Calculated properties

compound  symmetry  system  functional  result
Fe₇Si₄  No. 187  on the lattice of Fe7Ge4  AM05  total magnetic moment per atom 1.1 μB per atom
ordered ZnSe₀.₅Te₀.₅  No. 160  +2% uniaxial strain along [0001]  r²SCAN  cell volume per atom 26 Å³/atom
Li₆CdIn₅  No. 156  -  GGA-PBEsol  ΔEf -0.3 eV per atom
ZrS₂  No. 194  -  PBE+D3(BJ)  energy relative to the Fm-3m phase -42.26 meV atom⁻¹
BN  P-6m2  +0.5% uniaxial strain along [11-20]  GFN1-xTB (tight binding)  minimum optical phonon frequency ω_min at the Γ point (imaginary modes negative) 11.39 cm⁻¹
TaNb₃As₂Bi₂  No. 25  +4.5% uniaxial strain along [001], other dimensions held  WC  computed E_gap 0.0 eV
InSb  -  freestanding sheet  LDA+SOC  electron work function 4.5 eV
CsAlOS  No. 25  -  MACE-MPA-0 (machine-learned potential)  minimum optical phonon frequency ω_min at the Γ point (imaginary modes negative) 37.28 cm⁻¹